LDA gives a sheet of Pd3P2S8 (P-3m1) (1 layer) an electron affinity of 4.64 eV.